First-principles data

We ran r2SCAN on P42/nmc tetragonal Hf0.5Zr0.5O2 containing 9.38% cerium on the metal sites (cell and ions relaxed to zero stress, single Zr15Hf14Ce3O64 SQS cell) (remark: the same calculation in r2SCAN+rVV10 missed its lab check) and found that its ΔE vs. Pca2_1 is 35.8 meV per formula unit.
We ran PBEsol on rescaled r²SCAN geometries on a free-standing 1.7 nm thick (100) film of CuAl2 [I4/mcm] (17 atomic planes thick, aluminum outermost on each side, initially 1.09 Å from the aluminum plane beneath) (remark: not checked against measurements) and found that its energy per atom relative to the bulk crystal at 0 K (excess atoms referenced to Al metal) is 0.137 eV per atom and its nominal-area surface energy γ (0 K, excess atoms at the chemical potential of bulk Al metal) is 1.29 J m⁻².